Mo₂N(001)/CuS₂(100) | r²SCAN+rVV10 | work of separation (WoS) 2.28 J/m² | minimum distance across the interface d_min 2.40 Å | contact potential difference Φ(film) − Φ(substrate) -1.47 eV
CoPt(101)/Mg₂Si(111) | r²SCAN+rVV10 (remark: this method failed a lab check: work of separation) | work of separation (WoS) 2.10 J/m²
Mo(110) on a Ta-ended Ta₂B(001) (CuAl2 type) substrate | r²SCAN+rVV10 | interfacial cleavage energy 5.33 J/m² | W_adh (upper limit 2 × metal surface energy) 5.33 J/m² | Young–Dupré contact angle 55 ° | interfacial spacing d 2.32 Å
Cmcm TaB(010) on R-3m Ba2NF(10-11) | r²SCAN+rVV10 (remark: this method failed a lab check: work of separation) | work of separation (WoS) 2.16 J/m²